First-principles data

ordered Hf0.75Zr0.25C (space group R-3m) by r²SCAN, from the Fermi surface → mean free-carrier plasma frequency ωpl 3.61 eV
Mo2C (space group Pn-3m) by r²SCAN, from the Fermi surface → mean free-carrier plasma frequency ωpl 5.02 eV
HgBS (space group R-3m) by r²SCAN+rVV10, from the Fermi surface → mean free-carrier plasma frequency ωpl 3.62 eV
ordered Hf0.75Zr0.25N (space group Pm-3m) by r²SCAN, from the Fermi surface → mean free-carrier plasma frequency ωpl 9.03 eV
PtTe (space group R-3m) by r²SCAN+D4, from the Fermi surface → mean free-carrier plasma frequency ωpl 4.69 eV
PrPa2Ni3 (space group Cmcm) by r²SCAN, from the Fermi surface → mean free-carrier plasma frequency ωpl 2.90 eV
KBaSr2Sc2W2O12 (space group P-4m2) by r²SCAN+rVV10, from the Fermi surface → mean free-carrier plasma frequency ωpl 2.44 eV
Zn2HgCu2 (space group I4/mmm) by r²SCAN+rVV10, from the Fermi surface → mean free-carrier plasma frequency ωpl 8.56 eV